Computed values

RbTlMo2O8 (No. 147)
functional: r2SCAN
heat of formation: -1.88 eV/atom

Ba3Sr2As4 (No. 36)
functional: r2SCAN
volumetric mass density: 4.92 g/cm³
decomposition energy (negative if stable): 21 meV/atom
cohesive energy per atom: 3.69 eV/atom

V2F5 (No. 15)
functional: r2SCAN+U
volumetric mass density: 3.86 g/cm³
electronic density of states at the Fermi level N(EF): 0.439 per eV per atom

Lu2ThPt2 (No. 148)
functional: r2SCAN
magnetic moment per atom: 0.00 Bohr magnetons per atom